DFT results

At the HSE06 hybrid DFT level, BaAg2MnS4 [I222, no. 23] (sheared by +2.25% between the [001] and [100] axes) shows a net moment of 0.39 μB/atom. According to r2SCAN meta-GGA, WMnFeZn [F-43m, no. 216] (constrained to the WMnFeAl lattice) has a net moment of 1.19 μB/atom. At the AM05 level, Ca2NiN2 [I4/mmm, no. 139] shows a net moment of 0.00 μB/atom. At the HSE06 hybrid DFT level, MoAu5 [P2/m] (-1.6% biaxial strain in the (001) plane) shows a net moment of 0.00 μB/atom.